Calculated properties

Crystal & Space group & System & Theory & Remark & E$_{form}$ [eV atom⁻¹] \\
\hline
Ge$_{2}$In$_{2}$O$_{5}$ & P$\bar{3}$m1, trigonal & - & rSCAN & doubtful: it includes the strain energy of another functional's geometry & -1.1 \\
ordered Mg$_{0.5}$Zn$_{0.5}$Se & P3m1, trigonal & P3m1-type order, 12% pairs of dissimilar atoms & SCAN & doubtful: it includes the strain energy of another functional's geometry & -1.1 \\